Calculated properties

compound	symmetry	system	method	remark	result
(11-20) AgInTe2 surface	R-3m	6.3-Å-thick slab	PBEsol	-	near-Fermi-level density of states (DOS, window half-width ≈ 0.2 eV) 0.553 states/eV per atom
MnPt3	-	slab model of the (111) surface, thickness ≈ 9 Å, Ta substituted for the outermost Mn	PBEsol	doubtful	near-Fermi-level density of states (DOS, window half-width ≈ 0.2 eV) 0.819 states/eV per atom
ZrNiAl	P-62m	(10-10) surface, 6.0 Å film	r²SCAN	-	near-Fermi-level density of states (DOS, window half-width ≈ 0.2 eV) 0.803 states/eV per atom
NiSi	-	(001) film, about 14 Å thick	LDA	-	near-Fermi-level density of states (DOS, window half-width ≈ 0.2 eV) 0.395 states/eV per atom
(10-10) AsSr surface	P-62m	21.4-Å-thick slab	PBEsol	doubtful	near-Fermi-level density of states (DOS, window half-width ≈ 0.2 eV) 0.183 states/eV per atom
MoSi4W	-	slab model of the (100) surface, thickness ≈ 8 Å, indexed as {001} in the underlying tetragonal cell, As substituted for the outermost Si	PBE	-	near-Fermi-level density of states (DOS, window half-width ≈ 0.2 eV) 0.716 states/eV per atom
As2CdSn	R-3m	-	r²SCAN	-	near-Fermi-level density of states (DOS, window half-width ≈ 0.2 eV) 0.549 states/eV per atom; average vF 7.186 10⁵ m/s
ZrN	P63/mmc	-	rev-vdW-DF2	-	near-Fermi-level density of states (DOS, window half-width ≈ 0.2 eV) 0.269 states/eV per atom
S4SnTi	P2/m	-	PBE+D3(BJ)	-	near-Fermi-level density of states (DOS, window half-width ≈ 0.2 eV) 0.158 states/eV per atom
(010) NbScSi4 surface	Amm2	3.6-Å-thick slab	LDA	-	near-Fermi-level density of states (DOS, window half-width ≈ 0.2 eV) 0.563 states/eV per atom
CrNiTe2	Imm2	(010) surface, 11.4 Å film	PBE	-	near-Fermi-level density of states (DOS, window half-width ≈ 0.2 eV) 0.699 states/eV per atom; spin polarization around the Fermi energy 24.21 %; largest single-site spin moment (m_max) 3.524 Bohr magnetons
(110) C2HfTi surface	P4/mmm	6.7-Å-thick slab	PW91	-	near-Fermi-level density of states (DOS, window half-width ≈ 0.2 eV) 0.210 states/eV per atom
Ge2MoSi2W	C2/m	-	optB86b-vdW	-	near-Fermi-level density of states (DOS, window half-width ≈ 0.2 eV) 0.130 states/eV per atom
(11-20) Li2Si3Zn surface	P3m1	8.1-Å-thick slab	PBEsol	-	near-Fermi-level density of states (DOS, window half-width ≈ 0.2 eV) 0.276 states/eV per atom
Al2Pd	Fm-3m	-	AM05	-	near-Fermi-level density of states (DOS, window half-width ≈ 0.2 eV) 0.386 states/eV per atom; average vF 10.65 10⁵ m/s
TiRuO4	P-421m	(100) surface, 9.3 Å film	r²SCAN+SOC	-	near-Fermi-level density of states (DOS, window half-width ≈ 0.2 eV) 0.610 states/eV per atom